We ran PET-OMat-S (machine-learned potential) on SrMnNiGe₂ (I4̄m2) (remark: without LO-TO splitting) and found that its highest-frequency Γ mode without LO–TO splitting is 293 1/cm.

We ran r2SCAN on the Sn_Fe defect in FeAl₆ (Cmcm) (1 out of 4) and found that its near-Fermi-level density of states (DOS, window half-width ≈ 0.4 eV) is 0.405 states/eV per atom.

When Ge substituting for Al in ScIn2AlN4 (R3m) (1 in 4) is calculated with HSE06, the calculated largest gap near EF is 1.346 eV and the calculated gap between the highest occupied and lowest unoccupied levels is 0.000 eV.

When a (001)-oriented surface of HfO₂ (Pbcn) (film 10.4 angstroms in thickness) is calculated with r2SCAN, the ionization energy is 6.86 eV.

When Co₂NiB (I4̄) is calculated with PET-OMat-S (machine-learned potential), the Voigt–Reuss–Hill shear modulus is 81.80 GPa, the VRH-averaged elastic modulus E is 219.8 GPa, the Voigt-Reuss-Hill Poisson ratio ν_VRH is 0.344, the vL (polycrystal) is 6.391 km s⁻¹, the vt (polycrystal) is 3.120 km s⁻¹ and the Debye temperature ΘD from the average sound velocity is 496.9 K.

We ran PBEsol on a (112̄0)-oriented surface of CdAl₄Sb₄S (R3m) (film 4.3 angstroms in thickness) and found that its E_surf is 0.48 J m⁻².

We ran r2SCAN on the (110) surface of InGeI3 (Cmcm) (12.4 Å film) and found that its ionization energy is 5.76 eV.

When MgY4Zn2Al (R-3m) is calculated with PET-OMat-S (machine-learned potential), the heat of formation is -0.31 eV/atom.

We ran DSH on the neutral Va_O defect in cubic CdO₂ (calculated in a cell of 24 atoms) and found that its calculated largest gap near EF is 3.528 eV and its calculated gap between the highest occupied and lowest unoccupied levels is 3.528 eV.

When the Te_P defect in BaAlP₂O₈ (P3̄m1) (doped with 25% tellurium) is calculated with r2SCAN, the near-Fermi-level density of states (DOS, window half-width ≈ 0.4 eV) is 0.379 states/eV per atom.

When the Sb_P defect (next to 2 Al and 2 B) in AlB₂P₂As (C2) (1 out of 12) is calculated with PBEsol, the substitutional energy is 1.49 eV.

When a (100)-oriented surface of Ba₂SnBi₂ (P4/mbm) (film 16.8 angstroms in thickness) is calculated with r²SCAN+SOC, the near-Fermi-level density of states (DOS, window half-width ≈ 0.2 eV) is 0.377 states/eV per atom.

When Sr4ZnIn3 (P4/mmm) is calculated with PBEsol, the near-Fermi-level density of states (DOS, window half-width ≈ 0.2 eV) is 0.661 states/eV per atom.

We ran r2SCAN on Ti₃Ni₁₃ (P6̄m2) (remark: doubtful) and found that its heat of formation is -0.31 eV/atom.

When the neutral Mgᵢ defect in Mg₂Rh₂Zn (P4/mbm) (calculated in a cell of 40 atoms) is calculated with r2SCAN, the near-Fermi-level density of states (DOS, window half-width ≈ 0.4 eV) is 0.354 states/eV per atom.

When CuIr3In8 (Pm-3m) is calculated with HSE06 (remark: doubtful), the Voigt–Reuss–Hill shear modulus is 34.19 GPa, the VRH-averaged elastic modulus E is 92.22 GPa, the Voigt-Reuss-Hill Poisson ratio ν_VRH is 0.349, the vL (polycrystal) is 3.814 km s⁻¹, the vt (polycrystal) is 1.838 km s⁻¹ and the Debye temperature ΘD from the average sound velocity is 221.8 K.